Computed values

r2SCAN shifted to the HSE06 gap gives AgGe2BO6 [C2/c] a refractive index at 589 nm (along b) of 1.75, a refractive index at 589 nm (at 3° from a) of 1.75 and a refractive index at 589 nm (nearly perpendicular to the ab plane) of 1.78. r2SCAN gives Mg4Pd5In [P4/mmm] an elastic constant (C11) of 111 GPa, an elastic constant (C12) of 109 GPa, an elastic constant (C13) of 101 GPa, an elastic constant (C33) of 134 GPa, an elastic constant (C44) of 62.4 GPa and an elastic constant (C66) of 64.0 GPa.